At the DFT (r2SCAN) level, CoBaSi2 [Pmmn, no. 59] shows a bulk modulus B0 of 77 GPa.